DFT results

| formula | symmetry | system | functional | remark | result |
|---|---|---|---|---|---|
| Sr2Ca2Sb2O | Imm2 | Vac_O^{0}, calculated in a cell of 35 atoms | B3LYP+D4 | doubtful | theoretical width of the largest electronic gap close to EF 1.180 eV |
| MgPb2SSe2 | P-3m1 | Vac_S^{0}, calculated in a cell of 24 atoms | HSE06@PBE | - | theoretical width of the largest electronic gap close to EF 0.908 eV; theoretical HOMO-LUMO energy gap ΔEHL 0.908 eV |